{"formula": "Sn₂MgO₃", "sg": "P3m1", "xc": "PBE", "computed energy gap [eV]": 0.5}
{"formula": "CuTi", "sg": "Pm-3m", "case": "on the lattice of CuZr", "xc": "RPBE", "Fermi-surface average of v_F [10⁵ m/s]": 2.942, "largest local spin magnetic moment μ_spin [μB]": 0.869}
{"formula": "ordered Ge₀.₂₅Si₀.₇₅O₂", "sg": "P321", "case": "P321 ordering, 12% unlike pairs", "xc": "TPSS", "remark": "doubtful: it includes the strain energy of another functional's geometry", "E − E(P3 ordering) [meV/atom]": -5.410}
{"formula": "Ni₄Co₂FeMn", "sg": "Pmm2", "case": "uniaxial [001] strain of +3.6%", "xc": "PBEsol", "average DOS within approximately ±0.2 eV of the Fermi level [states/eV per atom]": 0.984, "spin polarisation near the Fermi level [%]": -16.44, "largest local spin magnetic moment μ_spin [μB]": 2.955, "elastic strain energy [meV/atom]": 6.951, "tension-positive uniaxial stress [GPa]": 6.101}
{"formula": "RuTaCN", "sg": "P63mc", "xc": "SevenNet-l3i5 (machine-learned potential)", "ΔH_f [eV/atom]": -0.1}
{"formula": "LiH2N", "sg": "Pccn", "xc": "LDA", "computed minimum direct energy gap [eV]": 3.051}
{"formula": "ordered Si₀.₅Ge₂.₅N₄", "sg": "Pm", "xc": "HSEsol", "computed energy gap [eV]": 3.7}
{"formula": "ordered Hf₀.₅Zr₀.₅GeO₄", "sg": "I4̄", "case": "under biaxial strain of -0.75% in the (001) plane", "xc": "PBE", "length of lattice vector a [Å]": 4.875, "c [Å]": 10.72, "ρ_calc [g cm⁻³]": 7.080, "nearest-neighbor distance averaged over all atoms [Å]": 1.855, "min. O–1NN distance [Å]": 1.799, "maximum first-shell O–neighbour separation r_max [Å]": 1.800}